Simulation summary

The (10-10) surface of Al6FeSi2 in No. 189 (11.5 Å film) was studied in r²SCAN, where its computed Eg equals 0.00 eV. Within HISS, Sn3AuSb in No. 14 is found to have a computed Eg of 0.00 eV. Within HSE12s, Ni3Fe2Hf in No. 44 (remark: doubtful: the cell isn't fully relaxed) is found to have a computed Eg of 0.00 eV. Within HSE12s+SOC, the (11-20) surface of ZnAuMgBa in No. 160 (7.0 Å film) is found to have a computed Eg of 0.00 eV. Within GGA-PBEsol, the (110) surface of In4MgCa3 in No. 123 (5.3 Å film) is found to have a computed Eg of 0.00 eV. A (311)-oriented film of Sn2Ir (about 8 Å thick) was studied in HSE, where its computed Eg equals 0.00 eV. Within HISS, the (010) surface of Pb3MgS3Se in No. 8 (10.2 Å film) is found to have a computed Eg of 1.49 eV. The (010) surface of GaRbP in No. 12 (7.9 Å film) was studied in HSE, where its computed Eg equals 1.17 eV. Within HSE06+D3, a nanosheet of Zr3S2Se3Te in No. 8 (2 layers) is found to have a computed Eg of 0.56 eV. Within HSE, the (101) surface of GaAuSe2 in No. 121 (5.1 Å film) is found to have a computed Eg of 2.66 eV. A (101) film of LaPdBi2 (about 8 Å thick (on the ordered crystal's own axes), with Sb for the outermost Bi) was studied in HSE12, where its computed Eg equals 0.00 eV. SnSr4SiO8 in No. 22 was studied in GGA-PBEsol, where its computed Eg equals 2.67 eV.